Computed values

Formula, Symmetry, System, Functional, Remark, Result
ZrB2, P6/mmm, "dissolved Fe, rich limits set by the pure elements or spontaneous vacancies, ignoring other compounds", PBEsol on r2SCAN geometries, not checked against measurements; may not be converged with the cell's size; this route is in doubt, "equilibrium E_a for interstitial diffusion from the ground-state site, Zr-rich 5.80 eV; equilibrium E_a for interstitial diffusion from the ground-state site, B-rich 7.22 eV"
diniobium nitride, "P-31m, No. 162", "V in solid solution, element-rich limits at μ_i = μ_i(pure element) or where a vacancy formation energy reaches zero, other compounds neglected", optB86b-vdW on r2SCAN geometries, not checked against measurements, "equilibrium E_a for interstitial diffusion from the ground-state site, Nb-rich 5.66 eV; equilibrium E_a for interstitial diffusion from the ground-state site, N-rich 7.24 eV"
nickel disilicide, "Fm-3m, No. 225", "Re in solid solution, element-rich limits at μ_i = μ_i(pure element) or where a vacancy formation energy reaches zero, other compounds neglected", optB86b-vdW on r2SCAN geometries, not checked against measurements, "equilibrium E_a for interstitial diffusion from the ground-state site, Ni-rich 4.72 eV; equilibrium E_a for interstitial diffusion from the ground-state site, Si-rich 5.70 eV"